{"formula": "α-cristobalite SiO2(101) with 4.9 single silanols per nm²", "case": "reaction O-H* + Si3H8 → O-SiH2(SiH3)* + SiH4 (first ligand exchange), 1.63 nm² cell", "xc": "transition-state theory on rev-vdW-DF2//r2SCAN+rVV10", "remark": "r2SCAN+rVV10 missed its lab check on barriers", "log10 of the rate constant of crossing the barrier in s⁻¹ (from the adsorbed state, 300 °C)": -3.2, "log10 of the rate constant of crossing the barrier in s⁻¹ (from the adsorbed state, 400 °C)": -1.0}